Task: estimate the GGA-PBEsol result for Sc$_{2}$NiGaO$_{6}$ (space group #146) (on the lattice of Sc2NiAlO6).
Answer: mean density of states in a window of roughly ±0.2 eV centred on E$_{F}$ 0.320 states/eV per atom, spin polarization near the Fermi level 99.95 % and maximum spin magnetic moment on a single atom 0.724 μ_B

Task: estimate the WC result for Mn$_{3}$ZnGe$_{2}$ (space group #191).
Answer: mean density of states in a window of roughly ±0.2 eV centred on E$_{F}$ 0.985 states/eV per atom, spin polarization near the Fermi level 6.18 % and maximum spin magnetic moment on a single atom 1.542 μ_B

Task: estimate the OFR2 result for CePt$_{4}$In (space group #216).
Answer: mean density of states in a window of roughly ±0.2 eV centred on E$_{F}$ 0.836 states/eV per atom

Q: What does r²SCAN give for ordered PdGe$_{0.5}$Si$_{0.5}$ (space group #51)?
A: The mean density of states in a window of roughly ±0.2 eV centred on E$_{F}$ is 0.231 states/eV per atom.

Q: What does r²SCAN give for PdCoNiSi$_{6}$ (space group #44)?
A: The mean density of states in a window of roughly ±0.2 eV centred on E$_{F}$ is 0.141 states/eV per atom.

Q: What does GGA-PBEsol give for Sr$_{2}$TaO$_{4}$ (space group #139) (+3% uniaxial strain along [100], other dimensions held)?
A: The mean density of states in a window of roughly ±0.2 eV centred on E$_{F}$ is 0.355 states/eV per atom, the total energy per atom referenced to zero strain is 10.66 meV per atom and the tension-positive uniaxial stress is 7.809 GPa.

Q: What does r²SCAN give for Cr3Si-type Mo$_{3}$Pt (+2% biaxial strain in the (001) plane)?
A: The mean density of states in a window of roughly ±0.2 eV centred on E$_{F}$ is 1.054 states/eV per atom, the total energy per atom referenced to zero strain is 19.80 meV per atom and the direction-averaged in-plane stress σ$_{ip}$ (positive for tension) is 10.24 GPa.

Task: estimate the OFR2 result for Ti$_{4}$N$_{3}$SO (space group #8) (+1.6% biaxial strain in the (001) plane).
Answer: mean density of states in a window of roughly ±0.2 eV centred on E$_{F}$ 0.428 states/eV per atom

Task: estimate the rev-vdW-DF2 result for Mn$_{3}$Co (space group #194).
Answer: mean density of states in a window of roughly ±0.2 eV centred on E$_{F}$ 1.144 states/eV per atom

Q: What does DFT-LDA give for FePt5 (space group P4/mmm)?
A: The mean density of states in a window of roughly ±0.2 eV centred on E$_{F}$ is 1.389 states/eV per atom, the spin polarization near the Fermi level is 7.88 % and the maximum spin magnetic moment on a single atom is 2.751 μ_B.

Q: What does r²SCAN give for ordered Ba$_{0.5}$Sr$_{0.5}$TaO$_{3}$ (space group #123)?
A: The mean density of states in a window of roughly ±0.2 eV centred on E$_{F}$ is 0.244 states/eV per atom.

Q: What does r2SCAN+rVV10 give for Ru4Ni5 (space group I4/mmm) (on the lattice of Ru4Ir5)?
A: The mean density of states in a window of roughly ±0.2 eV centred on E$_{F}$ is 1.210 states/eV per atom, the spin polarization near the Fermi level is -4.73 % and the maximum spin magnetic moment on a single atom is 0.886 μ_B.

Q: What does r²SCAN give for Zr$_{6}$FeBi$_{2}$ (space group #189)?
A: The mean density of states in a window of roughly ±0.2 eV centred on E$_{F}$ is 0.921 states/eV per atom.

Task: estimate the OFR2 result for Sc$_{4}$Pd$_{3}$In (space group #166).
Answer: mean density of states in a window of roughly ±0.2 eV centred on E$_{F}$ 0.582 states/eV per atom

Q: What does HSE give for Cr3Al (space group Pm-3n)?
A: The mean density of states in a window of roughly ±0.2 eV centred on E$_{F}$ is 0.518 states/eV per atom.

Q: What does HSE give for NiPd4In (space group Cmmm) (at 6 GPa)?
A: The mean density of states in a window of roughly ±0.2 eV centred on E$_{F}$ is 0.265 states/eV per atom, the spin polarization near the Fermi level is -1.86 % and the maximum spin magnetic moment on a single atom is 0.980 μ_B.